Calculated properties

At the LAK on r2SCAN geometries level, an O atom (bonded to 1 In, 1 Ga and 1 Zn; 2.96 Å from the defect) at an O vacancy holding one H (charge +1; as H on metal; the missing O was bonded to 1 Ga and 2 Zn; nearest metals Ga at 1.9 Å, Zn at 1.9 Å, Zn at 2.5 Å, Ga at 3.3 Å and Zn at 3.4 Å) in amorphous In-Ga-Zn-O (In:Ga:Zn = 1:1:2) (remark: such values missed their lab check; a learned potential made the glass) shows a quadrupole coupling C_Q of ¹⁷O of 4.06 MHz. According to transition-state theory on r2SCAN+rVV10, the reaction Hf-N + H2 → Hf-H + H-N of one molecule with one Hf-N bond in amorphous phase of Hf$_2$Si$_2$O$_5$N$_2$ (at one 2.22 Å bond picked as typical, with the attacked Hf bonded to 3 O and 4 N, and the leaving N to 4 Hf at angles of 94°, 112° and 113° to the bond) (remark: not checked against measurements; a learned potential made the glass; other bonds change too; the attacked bond doesn't fully break; no tunnelling or back reaction) has a log10 of the prefactor in s⁻¹ (including the zero-point term, 25 °C) of 10.5, a log10 of the prefactor in s⁻¹ (including the zero-point term, 400 °C) of 10.9 and a log10 of the prefactor in s⁻¹ (including the zero-point term, 900 °C) of 10.9. According to r2SCAN+rVV10, Ru_6 cluster on monolayer MoTe$_2$ (unreacted with the surface) (remark: this method missed its lab check; rests on an intact structure that is metastable against reacting with the surface; its magnetic state differs between methods; the flat form isn't level) has an energy of the heaped or upright form less the flat-lying form of -1.32 eV. At the ωB97M-V//ωB97X-D3(BJ) level, the gas-phase formation of B(CH$_3$)$_2$(NHNH$_2$) and CH$_4$ from B(CH$_3$)$_3$ and N$_2$H$_4$ by protonolysis (remark: this method missed its lab check on activation energies) shows an activation enthalpy at 298 K (from separated reactants, singlet path) of 83.2 kJ/mol. At the optB86b-vdW on r2SCAN geometries level, cobalt diffusing by the vacancy mechanism in IrAl (Pm$\bar{3}$m) (on Al's site, paired with a vacancy of Al) (remark: not checked against measurements) shows a solute-vacancy binding energy (positive if they attract) of -0.18 eV. According to DFT-r2SCAN, B on Ge's site next to interstitial O in zinc-blende SiGe (F-43m) (an ordered alloy, charge -1, Cs symmetry, local vibrational mode: the 9th highest of 11, in a phonon gap) (remark: its lab check passed, but had no case like this) has a harmonic wavenumber of 289 cm-1 and a harmonic wavenumber (¹⁰B in place of ¹¹B at the defect's B) of 290 cm-1. According to DFT-HSE06, a substitutional silver impurity at the hafnium site (Ag$_\text{Hf}$) in m-HfO$_2$ (charge +2, spin 1/2, about C1 symmetry, nucleus: O with 1 Ag at 2.10 Å and 3 Hf at 2.23 to 2.50 Å, 2.56 Å from the atom with the most spin) has a principal ¹⁷O hyperfine value (smallest in size) of -1.73 MHz, a principal ¹⁷O hyperfine value (middle in size) of -8.09 MHz, a principal ¹⁷O hyperfine value (largest in size) of -36.0 MHz and a core-polarization part of the isotropic ¹⁷O hyperfine coupling of 11.2 MHz. According to HSE06 at r2SCAN's lattice, the phosphorus-scandium pair (P$_\text{Si}$–Sc$_\text{Si}$) in 4H-SiC (4H polytype, charge 0, C1 symmetry, local vibrational mode: the only one, mostly of atoms other than the defect's P, in a phonon gap) (remark: its lab check passed, but had no case like this) has a harmonic wavenumber of 692 cm-1. At the DFT-r2SCAN level, N migration by the interstitial mechanism in TiB2 (P6/mmm) (remark: not checked against measurements; one hop wasn't confirmed by a DFT saddle, so a barrier may be higher; reaching this path from the most stable site may cost more) shows a migration barrier for diffusion within the (001) plane (without zero-point energy) of 0.40 eV and a migration barrier for diffusion within the (001) plane (with zero-point energy) of 0.36 eV. At the r2SCAN+rVV10 on rev-vdW-DF2 geometries level, an ordered monolayer of the thiol C8H18S (R-SH → RS* + H*, R = octyl, H* on a surface anion) on bare β-Ga2O3(010) (2.91 molecules per nm², 2 per cell) (remark: this kind of calculation missed its lab check; such changes were mostly too negative) shows a change in work function on coating (the step in the vacuum level, with no band bending) of -1.06 eV. According to ωB97M-V//ωB97X-D3(BJ), gaseous As(OH)(OiPr)2 (name: hydroxydiisopropoxyarsine) (remark: not checked against measurements) has a vertical ionization energy of 9.68 eV, an adiabatic ionization energy of 8.92 eV, an adiabatic electron affinity (the anion is in loosely held pieces) of 0.35 eV and an anion vertical detachment energy (the anion is in loosely held pieces) of 1.81 eV. According to rev-vdW-DF2, B in place of one Ni atom in the top plane of the ferromagnetic Ni(111) surface (remark: this method missed its lab check on pure metals) has a substitution energy (B taken from gaseous BH3 minus 3/2 H2, Ni returned to ferromagnetic solid Ni) of -0.84 eV and a segregation energy (from the like site 4.0 Å deep, negative if this site is favored) of -0.45 eV.